[DFT-r2SCAN] La₃SrTe₄ in No. 65: formation energy = -1.87 eV/atom
[PET-OMAD-S (machine-learned potential)] TiAgCu₃Te₄ in No. 23: volume = 24.2 Å³/atom
[DFT-r2SCAN] Ba2Cu2Cd2S5 in C2/m: hole mass (harmonic mean over directions) = 0.728 m_e, shear modulus (Hill average) = 23.53 GPa, Young's modulus (Hill average) = 60.92 GPa, Poisson's ratio (Hill average) = 0.295, longitudinal speed of sound in a polycrystal = 3.969 km/s
[vdW-DF3-opt1] RuHf₂Ge in No. 11: density of states within about 0.2 eV of the Fermi level = 0.407 states/eV per atom
[DFT-PBEsol] NiLiNaRbO₂ in No. 119: density of states within about 0.2 eV of the Fermi level = 0.762 states/eV per atom, spin polarisation near the Fermi level = -100 %, largest spin moment on one atom = 0.740 μB
[r2SCAN+rVV10] SrNa₄CO in No. 187: calculated band gap = 0.00 eV
[SCAN] GaInN₂ in No. 156: volume = 13.5 Å³/atom
[DFT-r2SCAN] AlBaBr₆ in No. 225, at 6 GPa: density of states within about 0.2 eV of the Fermi level = 0.976 states/eV per atom
[DFT-PBEsol] IrRe₃ in No. 221, +2% biaxial strain in the (001) plane, other dimensions held: density of states within about 0.2 eV of the Fermi level = 0.783 states/eV per atom, mean Fermi velocity = 5.238 10⁵ m/s, energy relative to the unstrained cell = 30.35 meV/atom, mean in-plane stress, positive in tension = 16.05 GPa
[LC-ωPBE] Ga₂Ta₂O₂BrCl₇ in No. 1: calculated smallest direct gap = 7.459 eV
[DFT-PBEsol] Cu₄AgPt₃ in No. 10: volume = 13.5 Å³/atom
[DFT-r2SCAN] Re₂Ba₆N₆O in No. 148, +1.6% biaxial strain in the (0001) plane: magnetic moment = 0.05 μB/atom